Calculated properties

* amorphous In2O3, O atom (neighbours In at 2.04 Å (which has 5 O), In at 2.12 Å (6 O), In at 2.13 Å (5 O); 2.6 Å from the defect) at an O vacancy (charge +2; the missing O was bonded to 4 In; nearest metals In at 2.3 Å, In at 2.5 Å, In at 2.5 Å, In at 2.6 Å and In at 3.1 Å): LAK on r2SCAN geometries (remark: such values missed their lab check; a learned potential made the glass) C_Q(¹⁷O) 3.28 MHz, asymmetry parameter of the nuclear quadrupole interaction 0.41
* SiMe2(NMe2)2 adsorbed on bare cubic TaN(100), distorted, coverage 0.65 per nm², intact: r2SCAN+rVV10 (remark: partly dissociated, with a bond stretched by over 18%; the thin slab distorts; the surface is metastable, as it has a lower form) q_ads (Bader, net) 0.08 e, ΔΦ -0.59 eV
* otherwise clean Al0.25Ga0.75N(10-10) surface, reaction Mg(C5H5)2(g) + NH2* → NH(MgC5H5)* + C5H6(g) (exchange with a surface group; the two bonds swap partners) at a surface Ga atom, a neighbouring N bears H, 1.29 nm² cell: r2SCAN+rVV10 (remark: not checked against measurements; a higher saddle may lie on the way; one random arrangement of the alloy; the saddle covers only a later part of the step) ΔE‡_overall, largest rise from any state to a subsequent one, desorption step included 1.76 eV
* RhGa3 (space group Cmcm), r2SCAN structure, axes a < c < b: DFT-r2SCAN ballistic conductance per unit area across the (111) plane 0.418 ×10¹⁵ S/m²
* butanal adsorbed on dried amorphous SiO2, with strained, exposed Si and 1.4 free OH per nm², coverage 0.69 per nm², intact: rev-vdW-DF2//r2SCAN+rVV10 (remark: the same calculation in r2SCAN+rVV10 missed its lab check; one small patch, and a learned potential made the glass; the surface is metastable, as it has a lower form; at best metastable, as a reacted form is lower in r2SCAN+rVV10) adsorbate binding energy E_b (more negative = stronger binding) -1.17 eV
* nitrogen substituting for oxygen in amorphous gallium zinc oxide with Ga:Zn = 1:5, at an O site originally bonded to Ga at 1.82 Å, Zn at 1.94 Å, Zn at 2.07 Å, Zn at 2.11 Å: HSE06 (relaxed in HSE06) (remark: a learned potential made the glass; not checked against measurements, and a related check on crystals missed; one site in one model; includes a lasting rearrangement of the glass) charge-state transition level (+/0) under the CBM 0.69 eV, charge-state transition level (0/-) under the CBM 1.13 eV, charge-state transition level (+/-) referenced to the VBM 1.68 eV, charge-state transition level (+/0) referenced to the VBM 1.90 eV, charge-state transition level (0/-) referenced to the VBM 1.45 eV
* gas-phase reaction B(NMe2)(OiPr)2 → B(OiPr)2 + NMe2: PBE0-D3(BJ) (remark: not checked against measurements) BDE_298 454.0 kJ/mol, reaction entropy at a temperature of 298 K and a pressure of 1 bar 208 J/(mol K)
* the third intermediate in the aqueous cleavage of the Si-O bond of SiF3-OB(OH)3⁻ (a cluster model of borosilicate glass) by F⁻, 3 further explicit waters, etchant at 1 mol/L, associative path; at this point: adduct: B3LYP-D4/C-PCM (remark: continuum solvation is poor at so high a charge) Si-O bond distance (bond to the leaving group) 1.888 Å
* monoclinic (P21/c) Hf0.5Zr0.5O2 with Y on 3.12% of the cation sites and Ta on 3.12% of the cation sites, stress-free, one quasi-random Hf15Zr15YTaO64 cell: DFT (LDA) (remark: not checked against measurements) ΔE relative to the polar Pca2_1 phase -41.2 meV per formula unit
* clean 2×1-reconstructed Si(001) surface, band of the bend of SiH bonded to C and two Cl (2 modes per cell) at the reacting site after the step SiH2Cl2(g) → SiHCl2* + H* (at the two atoms of one dimer (bare Si and bare C)), 2.4 nm² cell: rev-vdW-DF2 (remark: the product may have lower forms) intensity-weighted harmonic frequency ΣI_iω_i/ΣI_i 763 cm⁻¹
* ilmenite CdHfO3, stress-free, space group R-3: HSE06 on r2SCAN+rVV10 geometries (remark: not checked against measurements; the ilmenite-type cell's phonons weren't tested) computed bandgap energy 4.65 eV
* a-Si3N4 surface bearing 4.3 NH2 groups and 4.3 NH groups per nm², inhibitor layer of benzaldehyde (bound by benzaldehyde + H* → C7H7O*), 1.16 nm² cell: ωB97M-V//r2SCAN+rVV10 (remark: r2SCAN+rVV10 missed its lab check on layers' densities and losses; one patch of a glass that a learned potential made; the slab has a lower form; this layer may not form) areal density at saturation (limit: no sites left, or further molecules bound more than 0.5 eV less strongly than the first) 4.3 molecules per nm²
* bare monoclinic HfO2(001), ordered monolayer of the amine C6H7N (R-NH2 → RNH2*, R = phenyl), 2.53 molecules per nm², 2 per cell: optB88-vdW on rev-vdW-DF2 geometries (remark: not checked against measurements; includes a rearrangement of the surface) reaction energy per molecule relative to the uncoated surface and gas-phase molecules (negative = favorable) -1.97 eV
* amorphous TiO2 with 4.1 OH per nm², reaction MoOF4 → MoOF3* + F*, 1.46 nm² cell: rev-vdW-DF2//r2SCAN+rVV10 (remark: r2SCAN+rVV10 missed its lab check on barriers; a lower path may exist; one patch of a glass that a learned potential made) barrier height measured from the adsorbed state 0.61 eV, E_TS relative to the separated reactants -0.51 eV
* Sn-substituted Pca2₁ ZrO2, 18.8% of cation sites, stress-free, one quasi-random Zr26Sn6O64 cell, single domain, axis 1 the long one and 3 along the polarization as counted from fluorite: DFT (LDA) (remark: not checked against measurements) substrate-clamped piezoelectric response d33,f along c -7.68 pm/V
* oxygen vacancy in amorphous In–Zn–O (In:Zn = 1:2), 156-atom sample no. 2: DFT-r2SCAN (remark: a learned potential made the glass; not checked against measurements) average energy across every O site after local relaxation only, relative to the most stable form found, +2 charge state 1.43 eV, standard deviation of the energy among all O sites at charge state +2 after local relaxation only 0.58 eV
* H_i close to the Si(110)–SiO2 boundary, 0.1 Å into the Si from interface 2, bonded to 2 Si at charge +1, bonded to 1 Si at charge -1, Fermi level at the VBM of Si, against H2 molecules: DFT-HSE06 (remark: one site in one model; its depth differs with its charge; not checked against measurements) ΔE_f, charge state +1 0.53 eV
* formation of neutral [PbF(OH)(H2O)2] and H⁺ from the [PbF(H2O)3]⁺ cation in water: ωB97M-V/C-PCM//B3LYP-D4 with no outer waters and a literature proton hydration energy (remark: the same calculation in ωB97M-V/SMD missed its lab check) acidity constant pK_a at 25 °C 4.0
* amorphous InGaZnO_x (In/Ga/Zn molar ratio 4/2/3), Ga atom (bonded to 4 O; 2.52 Å from the defect) at interstitial H (charge -1; as H on metal; nearest metals Zn at 1.7 Å, In at 2.0 Å, Ga at 2.5 Å, Zn at 3.0 Å and In at 3.1 Å): DFT-r2SCAN (remark: such values missed their lab check; a learned potential made the glass; usually not the lowest form at this charge; includes a lasting rearrangement of the glass) ⁷¹Ga QCC (C_Q) -8.2 MHz, asymmetry parameter of the nuclear quadrupole interaction 0.80
* heavily aluminum-doped 3C-SiC (F-43m, doping concentration 1.5×10²¹ cm⁻³, 3.12% C-site substitution), periodic array of neutral dopants, at the undoped r2SCAN lattice, no spin-orbit coupling: HSE06 on r2SCAN geometries (remark: not checked against measurements) CBM shift upon doping, with host-core alignment 0.029 eV, retained spectral weight at the conduction band minimum (CBM) 96 %, aluminum character of the conduction band edge 2.8 %, CBM exchange splitting ΔE_ex (minority − majority) 0.017 eV
* gaseous GeCl2(py), name: dichloro(pyridine)germanium: binary-encounter-Bethe (BEB) theory on Hartree-Fock orbitals with an ωB97M-V threshold (remark: not checked against measurements) electron-impact TICS at 10 eV 0.293 Å², electron-impact TICS at 12 eV 1.16 Å², electron-impact TICS at 15 eV 3.88 Å², electron-impact TICS at 20 eV 8.44 Å², electron-impact TICS at 30 eV 15.0 Å², electron-impact TICS at 50 eV 20.4 Å²
* Pca2_1 Hf0.5Zr0.5O2:Ge with 3.12% Ge on the cation sublattice and 3.12% uncompensated O vacancies on the O sublattice, stress-free, one quasi-random Zr16Hf15GeO62 cell: DFT-PBEsol (remark: not checked against measurements) computed bandgap energy (counting any defect levels) 1.89 eV
* Lu/F co-substituted anatase TiO2 with 1 Lu on the Ti sublattice and 1 F on the O sublattice per 8 f.u., lowest arrangement found, stress-free, space group Cmm2: r2SCAN+rVV10 (remark: not checked against measurements) effective number of nearest neighbors around Lu 5.8, maximum atomic displacement of Lu relative to its ideal position 0.03 Å, maximum atomic displacement of O relative to its ideal position 0.33 Å, maximum atomic displacement of F relative to its ideal position 0.56 Å
* amorphous InGaZnO_x (In/Ga/Zn molar ratio 2/1/1), O atom (bonded to 2 In and 1 Ga at 1.83 to 2.15 Å), defect-free, quenched sample 6: r2SCAN with semicore states (remark: such values missed their lab check; a learned potential made the glass) C_Q(¹⁷O) 3.99 MHz